crystal, symmetry, method, remark, magnetic moment [μB/atom]
copper tantalum oxide (CuTaO₃), R3̄c, r²SCAN+rVV10, -, 0.00
LiMnP₃O₉, P2₁2₁2₁, r²SCAN+U, the magnetic order is undecided, 0.00